Calculated properties

With r²SCAN, we obtain for NiNb2O6 (space group P4_2/mnm) a heat of formation of -2.52 eV/atom. Calculations on delafossite YCuO2 (space group R-3m) with r²SCAN (remark: the crystal is unstable) yield a reaction energy for O2 evolution of 2.75 eV per molecule. Calculations on LiCu2SbS4 (space group I-42m) with r2SCAN+rVV10 yield an atomic volume of 19.8 Å3/atom. Calculations on the Ti2Cu3(105) surface (space group I4/mmm) with r²SCAN yield a surface formation energy of 1.95 J m-2. Calculations on NaSr3RuO6 (space group R-3c) with r²SCAN yield a mass per unit volume of 5.20 g/cm^3, a decomposition energy (negative if stable) of -86 meV atom⁻¹ and a cohesive energy of 5.14 eV/atom. Calculations on the Cu2SnTe2S(310) surface (space group Cmc2_1) with r²SCAN yield a surface formation energy of 0.28 J m-2. Calculations on zircon GdVO4 with derived from the RPA on the spins' coupling (on r2SCAN+U's orbitals) (remark: too small to rank the orders) yield a ΔE_RPA = E(FM) − E(lowest antiparallel order) of 0.5 meV per magnetic atom. With r2SCAN+rVV10, we obtain for CsK2PrSb2O6 (space group P-3) a mass per unit volume of 4.52 g/cm^3. With r²SCAN, we obtain for BaGdCuTe3 (space group Cmcm) a mass per unit volume of 6.42 g/cm^3, a decomposition energy (negative if stable) of -33 meV atom⁻¹ and a cohesive energy of 4.26 eV/atom. Calculations on BaCoN (space group Pnma) with r²SCAN yield a heat of formation of -0.55 eV/atom. With HSE06, we obtain for PbNbF6 (space group C2/m) a calculated smallest direct gap of 2.31 eV. With G0W0@r2SCAN, we obtain for SrCaGe (space group Pnma) a calculated E_g,dir − E_g (G0W0, no excitonic effects) of 0.02 eV.